Computed values

We ran DFT-PBEsol on Cu3 Ni2 Pt1 (Cm) and found that its E_f is -0.02 eV per atom.
We ran DFT-HSE06 on In2 Mg5 Sr1 (Immm) (remark: doubtful: it includes the strain energy of another functional's geometry) and found that its E_f is -0.19 eV per atom.